DFT results

Formula & Symmetry & Functional & Formation energy [eV per atom] \\
\hline
TiSnS2Se2 & Imm2 & r2SCAN meta-GGA & -0.88 \\
Hf₂ScN & P6₃/mmc & r2SCAN meta-GGA & -0.95 \\